Computed values

| compound | space group | theory | result |
|---|---|---|---|
| BaSi2As2 | P42mc, No. 105 | r2SCAN with spin–orbit coupling | spin-splitting energy ΔE (VB) 0.00 meV; conduction-band spin splitting 0.00 meV; spin-splitting parameter α of the conduction band 0.06 eV Å |
| C15H17Cl2NO2 | P-1 | r2SCAN with spin–orbit coupling | spin-splitting energy ΔE (VB) 0.00 meV; valence-band spin-splitting constant 0.00 eV Å; conduction-band spin splitting 0.00 meV; spin-splitting parameter α of the conduction band 0.00 eV Å |
| Mg2BN2Br | C2/c | r2SCAN with spin–orbit coupling | spin-splitting energy ΔE (VB) 0.00 meV; valence-band spin-splitting constant 0.00 eV Å; conduction-band spin splitting 0.00 meV; spin-splitting parameter α of the conduction band 0.00 eV Å |
| Li2MgZrO4 (lithium magnesium zirconium oxide) | I-4m2, No. 119 | r2SCAN with spin–orbit coupling | spin-splitting energy ΔE (VB) 3 meV; conduction-band spin splitting 0.00 meV |
| W2MoTe2Se4 | P3m1, No. 156 | r2SCAN with spin–orbit coupling | spin-splitting energy ΔE (VB) 410 meV; conduction-band spin splitting 19 meV |
| NaTl2GaI4 (sodium thallium gallium iodide) | P2/m, No. 10 | r2SCAN with spin–orbit coupling | spin-splitting energy ΔE (VB) 0.00 meV; valence-band spin-splitting constant 0.00 eV Å; conduction-band spin splitting 0.00 meV; spin-splitting parameter α of the conduction band 0.00 eV Å |
| Rh2Se2BrCl | Cm, No. 8 | r2SCAN with spin–orbit coupling | spin-splitting energy ΔE (VB) 4 meV; conduction-band spin splitting 2 meV |
| Rb2HfIBr5 | I4mm, No. 107 | r2SCAN with spin–orbit coupling | spin-splitting energy ΔE (VB) 0.00 meV; ΔSO (conduction band) 0.29 eV; conduction-band spin splitting 0.00 meV |
| ordered KBr0.25Cl0.75 | Cmmm, No. 65 | r2SCAN with spin–orbit coupling | spin-splitting energy ΔE (VB) 0.00 meV; valence-band spin-splitting constant 0.00 eV Å; conduction-band spin splitting 0.00 meV; spin-splitting parameter α of the conduction band 0.00 eV Å |
| BaSrCa2Sb2O | I4mm, No. 107 | r2SCAN with spin–orbit coupling | spin-splitting energy ΔE (VB) 0.00 meV; conduction-band spin splitting 0.00 meV |
| PdSe6Cl2 | P21/c | r2SCAN with spin–orbit coupling | spin-splitting energy ΔE (VB) 0.00 meV; valence-band spin-splitting constant 0.00 eV Å; conduction-band spin splitting 0.00 meV; spin-splitting parameter α of the conduction band 0.00 eV Å |
| C16H28N2O10PtS4 | P-1, No. 2 | r2SCAN with spin–orbit coupling | spin-splitting energy ΔE (VB) 0.00 meV; valence-band spin-splitting constant 0.00 eV Å; conduction-band spin splitting 0.00 meV; spin-splitting parameter α of the conduction band 0.00 eV Å |
| SiCl3F | Pnma | r2SCAN with spin–orbit coupling | spin-splitting energy ΔE (VB) 0.00 meV; valence-band spin-splitting constant 0.00 eV Å; conduction-band spin splitting 0.00 meV; spin-splitting parameter α of the conduction band 0.00 eV Å |
| Li2IrAgH6 (lithium iridium silver hydride) | P-3m1, No. 164 | r2SCAN with spin–orbit coupling | spin-splitting energy ΔE (VB) 0.00 meV; valence-band spin-splitting constant 0.00 eV Å; conduction-band spin splitting 0.00 meV; spin-splitting parameter α of the conduction band 0.00 eV Å |
| Sc-Ta-Pt-Sn compound ScTaPt2Sn2 | Pmn21, No. 31 | r2SCAN with spin–orbit coupling | spin-splitting energy ΔE (VB) 0.00 meV; valence-band spin-splitting constant 0.09 eV Å; conduction-band spin splitting 12 meV; spin-splitting parameter α of the conduction band 0.29 eV Å |
| AgZnGaSe3 (silver zinc gallium selenide) | Cm, No. 8 | r2SCAN with spin–orbit coupling | spin-splitting energy ΔE (VB) 0.00 meV; conduction-band spin splitting 0.00 meV; spin-splitting parameter α of the conduction band 0.14 eV Å |
| C12H9BrClN3O4 | P-1 | r2SCAN with spin–orbit coupling | spin-splitting energy ΔE (VB) 0.00 meV; valence-band spin-splitting constant 0.00 eV Å; conduction-band spin splitting 0.00 meV; spin-splitting parameter α of the conduction band 0.00 eV Å |
| ordered Sr0.5Ca0.5Ge2 | F-43m, No. 216 | r2SCAN with spin–orbit coupling | spin-splitting energy ΔE (VB) 34 meV; valence-band spin-splitting constant 1.9 eV Å; conduction-band spin splitting 7 meV; spin-splitting parameter α of the conduction band 0.59 eV Å |
| MgCdSi2P4 | I-4 | r2SCAN with spin–orbit coupling | spin-splitting energy ΔE (VB) 0.00 meV; conduction-band spin splitting 0.00 meV |
| SrCuSeF | P4/nmm | r2SCAN with spin–orbit coupling | spin-splitting energy ΔE (VB) 0.00 meV; valence-band spin-splitting constant 0.00 eV Å; conduction-band spin splitting 0.00 meV; spin-splitting parameter α of the conduction band 0.00 eV Å |
| C10H18O6Zn | P21/c, No. 14 | r2SCAN with spin–orbit coupling | spin-splitting energy ΔE (VB) 0.00 meV; valence-band spin-splitting constant 0.00 eV Å; conduction-band spin splitting 0.00 meV; spin-splitting parameter α of the conduction band 0.00 eV Å |
| CaAg2GeF8 | P2/m, No. 10 | r2SCAN with spin–orbit coupling | spin-splitting energy ΔE (VB) 0.00 meV; valence-band spin-splitting constant 0.00 eV Å; conduction-band spin splitting 0.00 meV; spin-splitting parameter α of the conduction band 0.00 eV Å |
| C13H16AgClN2 | P-1, No. 2 | r2SCAN with spin–orbit coupling | spin-splitting energy ΔE (VB) 0.00 meV; valence-band spin-splitting constant 0.00 eV Å; conduction-band spin splitting 0.00 meV; spin-splitting parameter α of the conduction band 0.00 eV Å |
| RbK3Mg2Sn2 | Pm | r2SCAN with spin–orbit coupling | spin-splitting energy ΔE (VB) 0.00 meV; conduction-band spin splitting 1 meV |